First-principles data

Task: estimate the RPBE//rev-vdW-DF2 result for ScCl$_{2}$ on (010)-oriented ScSi with a mixed Sc/Si terminating layer (crystal axes chosen so that c < a < b) (remark: the same calculation in rev-vdW-DF2 missed its lab check).
Answer: ΔE$_{f}$ (vs. Sc(s), HCl(g), H$_{2}$(g)) -4.49 eV

Q: What does PBEsol on r²SCAN+rVV10 geometries give for a free-standing (100) film of 8 cation layers cut from tetragonal (P42/nmc) Hf0.5Zr0.5O2 (indexed on a 3.6 × 3.6 × 5.2 Å cell, Hf and Zr in alternate planes, with 3 × (O replaced by 2 F) on each face per 37 Å² cell) (remark: not checked against measurements)?
A: The parent-crystal ΔE vs. bulk monoclinic (P21/c) is 106.7 meV per cation.

Task: estimate the ωB97M-V//r²SCAN+rVV10 result for the etch step HF(g) → F (on 1 Ti) + H (on 1 O) (HF splitting its H-F bond, starting over Ti and O) on clean anatase TiO$_{2}$(101) (lateral cell area of 1.16 nm²) (remark: not checked against measurements).
Answer: E$_{a}$ from the adsorbed state 0.26 eV, energy of the TS referenced to the separated reactants -0.36 eV and reverse reaction barrier 0.82 eV

Task: estimate the transition-state theory on r²SCAN+rVV10 result for bis(ethylbenzene)molybdenum adsorbed on a full inhibitor layer of butylphosphonic acid (bound by BuPO3H2 → PC4H10O3* + ½ H2; 5.4 per nm²), less one molecule per cell, on bare W(110) (1.48 nm² cell, gas at 10 Pa) (remark: not checked against measurements; the reference layer relaxed to a lower form; with estimated vibrations).
Answer: log10(equilibrium coverage) of the molecularly adsorbed species at 250 °C, as a fraction of sites and with reactions neglected -9.5

Task: estimate the r²SCAN+rVV10//rev-vdW-DF2 result for CH$_{3}$C(CH$_{3}$)NCCH adsorbed on the Co/Si-terminated CoSi(100) surface (remark: the same calculation in rev-vdW-DF2 missed its lab check; the slab's lower magnetic state isn't used).
Answer: adsorption energy ΔE$_{ads}$ (exothermic negative) -2.85 eV and formation energy w.r.t. CH$_{4}$(g) + NH$_{3}$(g) + H$_{2}$(g) 5.94 eV

Task: estimate the r²SCAN+rVV10 result for MeOH adsorbed on Si0.5Ge0.5(100), with OH on each dimer's Si and H on its Ge, on alternate sides of the row (molecular adsorbate, areal density 0.82 nm⁻²) (remark: one random arrangement of the alloy).
Answer: slab deformation energy 0.05 eV, molecular deformation energy on adsorption 0.00 eV, interaction energy between the distorted adsorbate and distorted surface -0.76 eV, change in nonlocal dispersion energy on adsorption -0.13 eV, change in zero-point vibrational energy on adsorption 0.05 eV and highest normal-mode wavenumber of the adsorbate in the harmonic approximation 3612 cm^-1

Q: What does r²SCAN give for an In atom (neighbours O at 2.08, 2.15, 2.17, 2.22, 2.31 and 2.32 Å; nearest metal Zn at 3.23 Å; 2.85 Å from the defect) at interstitial H (charge +1; as a hydroxyl; nearest metals Zn at 2.6 Å, In at 2.7 Å, In at 2.8 Å, Ga at 3.2 Å and Ga at 3.2 Å) in underdense amorphous InGaZnO$_{4}$ of density 5.53 g/cm³ (remark: not checked against measurements; a learned potential made the glass; includes a lasting rearrangement of the glass; without the cell's charged background, about 0.2 eV higher per unit of positive charge; with the core hole its sign may differ)?
A: The initial-state chemical shift of the In 1s binding energy from its mean in the defect-free film is 0.08 eV and the change in the atom's initial-state In 1s binding energy on introducing the defect is 0.47 eV.

Task: estimate the B3LYP-D4/C-PCM with 12 explicit outer waters result for aqueous [MoO2(C4H3O6)(OH)(H2O)]²⁻ (octahedral, singlet, ligand bound by 1 alcohol O and 1 carboxyl O, protonated at alcohol O; ligand, in any protonation state: L-tartrate).
Answer: total number of HBs accepted from the outer solvating waters 9

Q: What does r²SCAN+rVV10 give for one Au atom on free-standing graphene with a six-atom hole (one ring) whose 6 rim atoms are replaced by O (where it lands, in a periodic sheet of 66 atoms)?
A: The work function on the side with the atom is 4.44 eV.

Q: What does HSE06 give for substitutional Cl on the Te site in freestanding 2H-WTe$_{2}$ monolayer (remark: depends on the cell's size; such values missed their lab check)?
A: The E(1+/0) - E$_{VBM}$ is 1.00 eV, the E$_{CBM}$ - E(1+/0) is 0.53 eV, the ε(+1/0) − E$_{vac}$ is -4.00 eV, the E(0/1-) - E$_{VBM}$ is 1.32 eV, the E$_{CBM}$ - E(0/1-) is 0.20 eV and the ε(0/-1) − E$_{vac}$ is -3.67 eV.

Q: What does optB88-vdW//rev-vdW-DF2 give for *CH$_{3}$CH → *CH$_{3}$C + *H on the Ni/Si-terminated NiSi(111) facet (remark: the same calculation in rev-vdW-DF2 missed its lab check)?
A: The energy barrier for the surface reaction from the adsorbed initial state is 1.16 eV.

Q: What does r²SCAN+rVV10 give for a 6-atom Cu cluster on bare α-MoO3(010) (lowest heaped or upright form) (remark: may include a change of the surface itself)?
A: The smallest Cu-Cu separation within the cluster is 2.25 angstrom, the shortest adsorbate–O(surface) distance is 1.83 angstrom, the total Bader charge of the cluster is 2.10 e, the Hirshfeld-partitioned net spin moment on the supported cluster is 0.0 μ_B and the cluster–substrate binding energy excluding the relaxation of the detached cluster (positive = bound) is 7.34 eV.

Q: What does r²SCAN give for an α-In2Se3-type monolayer of In2S3 (in a form with sixfold metals and the middle anion centred (AbCaB), on the polar form's lattice) (remark: not checked against measurements)?
A: The energy relative to the polar form is 77.23 meV per 5-atom cell.

Task: estimate the rev-vdW-DF2 result for CH$_{3}$I on the Al-terminated (001) surface of θ-phase CuAl$_{2}$.
Answer: smallest bond length between I of the adsorbate and Al of the surface 2.96 angstrom, longest intra-adsorbate C-H bond length 1.10 angstrom and length of the C–I bond in the adsorbed state 2.20 angstrom

Task: estimate the RPBE//r²SCAN+rVV10 result for the reaction O-H* + SiMe3(OMe) → O-SiMe2(OMe)* + CH4 (first ligand exchange) on OH-terminated α-cristobalite SiO$_{2}$(101), 4.9 single SiOH/nm² (1.63 nm² slab cell) (remark: not checked against measurements).
Answer: adsorption energy before reaction (negative if bound) 0.01 eV, E(separated products) − E(separated reactants) -1.27 eV, E$_{rxn}$ with the gaseous product still adsorbed, relative to the separated reactants -1.08 eV and product desorption energy -0.18 eV

Task: estimate the PBEsol on r²SCAN+rVV10 geometries result for rutile TiO2 with 2 Sc for Ti and 1 O vacancy in 8 formula units (lowest arrangement found, (101) film clamped to the lattice of RuO2, space group P1, the ideal rutile cell's axes) (remark: not checked against measurements).
Answer: mean Born effective charge Z*$_{aa}$ of Ti 5.59 e, site-averaged b-axis Born effective charge of titanium 5.37 e, average Born effective charge of Ti along the c axis 6.17 e, mean Born effective charge Z*$_{aa}$ of Sc 4.36 e, site-averaged b-axis Born effective charge of scandium 4.19 e and average Born effective charge of Sc along the c axis 4.90 e

Task: estimate the RPBE//rev-vdW-DF2 result for the reaction Ru(CH2CHCHCH2)(PhEt)* + O* → Ru(PhEt)* + CH2CHCHCH2O* on Ru(0001) (PhEt: ethylbenzene) (remark: only an estimate, as no saddle converged).
Answer: E$_{a}$ relative to separately adsorbed reactants 2.14 eV

Q: What does B3LYP-D4/C-PCM give for the transition state of the first step in aqueous-phase Si-N cleavage of the SiBN model compound Si(NH$_{2}$)$_{3}$-NHBH$_{2}$ by F⁻ (3 further explicit waters, etchant at 1 mol/L, associative path; at this point: Si-F forms)?
A: The d(Si–N) for the bond to the leaving group is 1.781 angstrom, the modulus of the imaginary frequency ω$_{i}$ is 126 cm^-1, the incipient Si–F bond length is 2.457 angstrom and the attack angle relative to the bond to the leaving group is 178 deg.

Q: What does ωB97X-D3(BJ) give for the gas-phase WOF$_{4}$···AlH(CH$_{3}$)$_{2}$ adduct formed prior to ligand exchange to WH(O)F$_{3}$ and Al(CH$_{3}$)$_{2}$F (spin multiplicity 1)?
A: The Al-F internuclear distance for the bond formed in going from reactants to products is 3.40 angstrom and the Mayer bond order for the aluminum–fluorine bond established in the course of the reaction is 0.00.

Task: estimate the r²SCAN+rVV10 result for monoclinic (P21/c) HfO2 with Al on 3.12% of the cation sites, Gd on 3.12% of the cation sites and compensating vacancies on 1.56% of the O sites (stress-free, one quasi-random Hf30AlGdO63 cell) (remark: not checked against measurements).
Answer: shortest pseudocubic lattice parameter 5.104 angstrom, intermediate edge length of the pseudocubic cell 5.179 angstrom and maximum pseudocubic lattice parameter 5.252 angstrom

Task: estimate the B2GP-PLYP-D3(BJ)//ωB97X-D3(BJ) result for dissociative attachment (e + WCl → W⁻ + Cl, gas phase) (remark: not checked against measurements).
Answer: thermodynamic threshold energy at 0 K 3.31 eV

Task: estimate the RPBE result for a single Cu adatom on bare RuAl(110) (unreacted with the surface) (remark: the same calculation in r2SCAN+rVV10 missed its lab check).
Answer: single-atom adsorption strength relative to the gas-phase atom (higher = more strongly bound) 2.68 eV

Task: estimate the LAK on r²SCAN geometries result for an O atom (bonded to 3 Ga; to 2 In and 2 Ga without the defect; 2.94 Å from the defect) at interstitial H (charge +1; as a hydroxyl; nearest metals Ga at 2.3 Å, Ga at 2.5 Å, Zn at 2.7 Å, Ga at 3.3 Å and In at 3.3 Å) in amorphous In-Ga-Zn oxide (In:Ga:Zn = 2:1:2) (remark: such values missed their lab check; a learned potential made the glass; includes a lasting rearrangement of the glass).
Answer: C_Q (e²qQ/h) of ¹⁷O -2.29 MHz

Q: What does HSE06+D3(BJ)//r²SCAN+rVV10 give for a supported Re_6 cluster on bare α-Al$_{2}$O$_{3}$(0001) (adsorbed without reacting with the surface) (remark: the same calculation in r2SCAN+rVV10 missed its lab check; the flat form isn't level)?
A: The energy of the heaped or upright form less the flat-lying form is 0.89 eV.

Task: estimate the r²SCAN+rVV10 result for the reaction Si-Si + H2 → Si-H + H-Si of one molecule with one Si-Si bond in amorphous SiC:H with a hydrogen content of 42 at.% (simulation cell Si$_{40}$C$_{44}$H$_{60}$) (at one 2.4 Å bond picked as typical, with the attacked Si bonded to 3 C and 1 Si, and the leaving Si to 1 H, 1 C and 2 Si at angles of 106°, 107° and 115° to the bond, with the molecule beside it, before it reacts) (remark: the glass is a bond-switching model).
Answer: internuclear distance r(Si–Si), attacked atom to leaving atom 2.40 angstrom, distance from the molecule-derived attacking H to the attacked Si site 4.39 angstrom, r(attacking H···transferred H) 0.75 angstrom and distance between the leaving-group silicon and the transferring hydrogen 4.74 angstrom

Task: estimate the HSE06 result for Fe$_\text{Si}$ in 4H-silicon carbide (4H polytype, charge -1, spin 5/2, on the hexagonal site of Si, about C3v symmetry, nucleus: C with 3 Si at 1.84 to 1.85 Å and 1 Fe at 2.01 Å, 2.01 Å from the atom with the most spin).
Answer: smallest-magnitude principal value of the ¹³C hyperfine tensor 1.79 MHz, intermediate-magnitude principal value of the ¹³C hyperfine tensor 1.79 MHz, A(¹³C) principal value (largest in magnitude) 9.20 MHz and core-polarization correction to the ¹³C Fermi-contact hyperfine coupling -2.24 MHz

Q: What does r²SCAN give for an O atom (bonded to 2 In and 2 Zn at 2.00 to 2.18 Å) in In-Ga-Zn oxide (amorphous, 2:1:1 metal atomic ratio) (non-defective cell, melt-quench realization 5) (remark: such values missed their lab check; a learned potential made the glass)?
A: The C_Q (e²qQ/h) of ¹⁷O is -2.63 MHz and the quadrupolar asymmetry parameter η$_{Q}$ is 0.29.

Q: What does r²SCAN give for Ca-doped polar orthorhombic ZrO$_{2}$ (Pca2₁) with Ca on 3.12% of cation sites and charge-compensating vacancies on 1.56% of O sites ((001) growth plane, +1% biaxial strain, disorder represented by a single quasi-random Zr$_{31}$CaO$_{63}$ supercell) (remark: not checked against measurements)?
A: The calculated band gap E$_{g}$ (counting any defect levels) is 3.93 eV.

Task: estimate the r²SCAN result for an O vacancy near the interface of amorphous Al2O3 on amorphous In3GaZn2O8 (2.6 Å into the amorphous In3GaZn2O8 from interface 1, at a site bonded to 3 In + 1 Zn, Fermi level at the VBM of amorphous In3GaZn2O8, against O2 molecules) (remark: one site in one model; the defect moves or rebonds away from this site; a lower structure may be missing; not checked against measurements).
Answer: E$_{form}$(q = +2) 1.17 eV

Q: What does PBEsol give for the band of the antisymmetric N-C stretch of CH3 bonded to N (mixed with the skeletal bend at Si bonded to two C and two N; one mode per cell) at the reacting site after the step N-H* + SiMe2(NMe2)2 → N-SiMe2(NMe2)* + HNMe2 on β-Si$_{3}$N$_{4}$(0001) (NH$_{2}$: 6.0 nm⁻², NH: 6.0 nm⁻²) (lateral cell size 1.5 nm²) (remark: not checked against measurements; the product may have lower forms; rough, from few k-points)?
A: The infrared band strength per cell, summed over the two in-plane axes is 51 km/mol.

Q: What does harmonic transition-state theory on r²SCAN+rVV10//rev-vdW-DF2 give for C$_{2}$H$_{2}$* → 2 CH* on Zn-precovered Rh(111) (15.9 Zn/nm²) (simulation cell of 1.01 nm² in the surface plane) (remark: the same calculation in rev-vdW-DF2 missed its lab check on clean surfaces' barriers; the saddle has no imaginary mode on a rigid slab; the slab's lower magnetic state isn't used)?
A: The base-10 logarithm of the forward reaction rate constant in s⁻¹ at 200 °C is -11.4, the base-10 logarithm of the forward reaction rate constant in s⁻¹ at 300 °C is -7.2, the base-10 logarithm of the forward reaction rate constant in s⁻¹ at 400 °C is -4.2, the log10 of the reverse rate constant in s⁻¹ at 300 °C, per site at unit coverages is 10.4 and the log10 of the reactive sticking probability at 300 °C is -15.9.

Q: What does ωB97M-V//r²SCAN+rVV10 give for CF$_{2}$ on Si(100)-(2×1) with each dimer atom capped by a single H (coverage 0.85 per nm², reacted: CHF2 (with H from the surface, on Si)) (remark: not checked against measurements; other products may be lower)?
A: The reactive adsorption energy E$_{ads}$ vs. gas-phase adsorbate (more negative = stronger binding) is -2.56 eV.